Computed values

MnRh2In (P4/mmm) was studied in WC, where its mean density of states in a window of roughly ±0.2 eV centred on E<sub>F</sub> equals 0.708 states/eV per atom, its mean Fermi velocity ⟨v<sub>F</sub>⟩ equals 2.390 10⁵ m/s, its spin polarization near E<sub>F</sub> equals 69.06 % and its maximum spin magnetic moment on a single atom equals 3.645 μ_B.